First-principles data

monoclinic AgZrVO5 [No. 15] by DFT-r2SCAN (remark: has imaginary modes; without LO-TO splitting) -> top zone-centre optical mode 915 cm-1
rhombohedral La3MoO6 [No. 148] by r²SCAN+U -> La c-axis RMS displacement at 298 K 0.082 Å, square root of the mean-square displacement (MSD) of La along an axis normal to c at 298 K 0.070 Å, Mo c-axis RMS displacement at 298 K 0.071 Å, square root of the mean-square displacement (MSD) of Mo along an axis normal to c at 298 K 0.063 Å, O c-axis RMS displacement at 298 K 0.098 Å, square root of the mean-square displacement (MSD) of O along an axis normal to c at 298 K 0.086 Å
tetragonal NbPd8 [No. 139] by DFT-r2SCAN -> Tc with μ* = 0.10 0.00 K, Tc with μ* = 0.16 0.00 K
tetragonal CaAgF4 [No. 140], at 300 K by DFT-r2SCAN -> phonon frequency below which 50% of the heat is carried for a grain size of 100 nm 69 cm-1, phonon frequency below which 90% of the heat is carried for a grain size of 100 nm 247 cm-1